{"formula": "bare Mo(110) versus amorphous SiO2 with 4.1 OH per nm²", "case": "initial uptake of MoO2Br2 after the inhibitor aniline (100 Pa; a full layer wherever it stays), precursor at 10 Pa", "xc": "transition-state theory on rev-vdW-DF2//r²SCAN+rVV10 (no better than guessing on published processes)", "remark": "this method missed its lab check on sticking probabilities; first steps on ideal surfaces, not a film's selectivity; one patch of a glass that a learned potential made; the limits are for a further step that takes 1 s or no time; the slab has a lower form; this approach missed its lab check on selectivity", "lower bound on the orders of magnitude by which uptake is faster on Mo(110) than on SiO2 at 250 °C": -8.5, "lower bound on the orders of magnitude by which uptake is faster on Mo(110) than on SiO2 at 400 °C": -6.6, "lower bound on the orders of magnitude by which uptake is faster on Mo(110) than on SiO2 at 550 °C": -5.4, "upper bound on log10 of the uptake-rate ratio, Mo(110) to SiO2, at 250 °C": -5.3, "upper bound on log10 of the uptake-rate ratio, Mo(110) to SiO2, at 400 °C": -4.2, "upper bound on log10 of the uptake-rate ratio, Mo(110) to SiO2, at 550 °C": -3.4}